Formula	Space group	Method	Result
usovite-type Ba2CaCuFe2F14	-	r2SCAN+U	splitting between the top valence band and the next same-spin band 0.00 eV; separation of the valence-band edges of the two spin channels 0.84 eV
MgSnP2O7	P-1, #2	r²SCAN	electron effective mass m* 2.30 m₀